When a Ru-on-Si substitution (Ru_Si) in 3C-SiC (3C polytype, charge +1, spin 1/2, about D2d symmetry, nucleus: Si with 4 C at 1.88 to 1.92 Å, 3.11 Å from the atom with the most spin, mean of 4 alike) is calculated with DD-PBE0 on HSE06 geometries (remark: the isotropic part lacks core polarization), the isotropic hyperfine constant a(²⁹Si) is -35.0 MHz and the ²⁹Si anisotropic hyperfine parameter b (with A∥ = a + 2b) is -4.65 MHz. When the In–Cr complex (In_Si–Cr_i) in Si (charge +1, spin 2, about Cs symmetry, nucleus: Si with 4 Si at 2.32 to 2.36 Å, 4.84 Å from the atom with the most spin, mean of 2 alike) is calculated with r2SCAN on HSE06 geometries (remark: the isotropic part lacks core polarization), the isotropic hyperfine constant a(²⁹Si) is -6.04 MHz and the ²⁹Si anisotropic hyperfine parameter b (with A∥ = a + 2b) is -0.26 MHz.